formula  theory  remark  result
cubic GaAs (110)/cubic CrN (100) interface  r2SCAN+rVV10  -  work of separation 0.720 J m⁻²; shortest film–substrate distance 2.54 Å; interface dipole Δ 0.543 eV
Im-3m Li(111) on I4/mmm Pa(110)  r2SCAN+rVV10  -  work of separation 1.46 J m⁻²; shortest film–substrate distance 3.11 Å; Φ(Li) − Φ(Pa) -0.747 eV
hexagonal TaSi2 (0001)/orthorhombic BaMgF4 (010) interface, coincidence cell 2  r2SCAN+rVV10  -  shortest film–substrate distance 2.19 Å; interface dipole Δ 1.44 eV
WTeSe/HfS2 heterobilayer  r2SCAN+rVV10 with HSE06 band edges  -  conduction band discontinuity ΔEc (positive if higher in WTeSe) 0.907 eV
rhombohedral Bi2Te3 (0001)/hexagonal MoSe2 (0001) interface  r2SCAN+rVV10  -  work of separation 0.266 J m⁻²; shortest film–substrate distance 3.67 Å; interface dipole Δ -0.0285 eV
fcc Pt (100)/antiperovskite Ti3InN (100) interface  r2SCAN+rVV10  -  work of separation 5.08 J m⁻²; shortest film–substrate distance 2.38 Å; Φ(Pt) − Φ(Ti3InN) 2.16 eV
film of antiperovskite Sr3BiN (110) on trigonal SiO2 (10-10)  r2SCAN+rVV10 with HSE06 band edges  -  valence band discontinuity ΔEv (positive if higher in Sr3BiN) 5.79 eV; conduction band discontinuity ΔEc (positive if higher in Sr3BiN) -1.35 eV
tetragonal MnIr (112)/bcc Mo (110) interface  r2SCAN+rVV10  -  work of separation 4.58 J m⁻²; shortest film–substrate distance 2.42 Å; Φ(MnIr) − Φ(Mo) -0.382 eV
film of trigonal SrZn2As2 (0001) on rhombohedral Bi2Se3 (0001)  r2SCAN+rVV10 with HSE06 band edges  -  valence band discontinuity ΔEv (positive if higher in SrZn2As2) 1.13 eV; conduction band discontinuity ΔEc (positive if higher in SrZn2As2) 2.00 eV
hexagonal CrSb (10-10)/cubic PbS (100)  r2SCAN+rVV10 with HSE06 band edges  this method failed a lab check: a barrier's change between two metals on one substrate  p-type Schottky barrier 0.476 eV
monoclinic ScTaO4 (110)/rhombohedral ZnTiO3 (10-14) interface  r2SCAN+rVV10  -  work of separation 1.76 J m⁻²; shortest film–substrate distance 1.98 Å; interface dipole Δ 0.136 eV
Mo0.75W0.25S2 on HfSSe  r2SCAN+rVV10 with HSE06 band edges  this method failed a lab check: barrier for holes  valence band discontinuity ΔEv (positive if higher in HfSSe) -0.0361 eV